{"compound": "4H-silicon carbide", "system": "La at the Si position, 4H structure, k site of the Si sublattice, defect charge -1", "method": "r2SCAN + T-matrix", "remark": "not checked against measurements; the defect's scattering is probably a little low; a weak resonance can come from the cell's size", "resonance frequency for phonon scattering [THz]": 2.9}
{"compound": "silicon", "system": "Au interstitial defect, charge state +1", "method": "HSE06 (partly with r2SCAN force constants) + T-matrix", "remark": "not checked against measurements; from a small supercell, whose images affect the defect strongly; rough, as an atom is too loosely held to be harmonic", "resonance frequency for phonon scattering [THz]": 0.66}
{"compound": "C", "space_group": "Fd-3m", "system": "F on C's site, neutral, 1 unpaired electron", "method": "HSE06 (partly with r2SCAN force constants) + T-matrix", "remark": "not checked against measurements; leaves out scattering by the defect's spin or reorientation; from a small supercell, whose images affect the defect strongly", "resonance frequency for phonon scattering [THz]": 9.3}